DFT results

| Formula | Space group | System | Method | Remark | Formation energy [eV] |
|---|---|---|---|---|---|
| Ag12CuIn3 | P4/mmm | neutral Ag vacancy (site 4 of 5), 32-atom cell, from the pure elements | PET-OMat-S (machine-learned potential) | - | 0.61 |
| Mn1 Te4 Ti1 | No. 164 | neutral vacant titanium site, 24-atom supercell, referenced to the pure elements | LDA | doubtful: it includes the strain energy of another functional's geometry | 3.50 |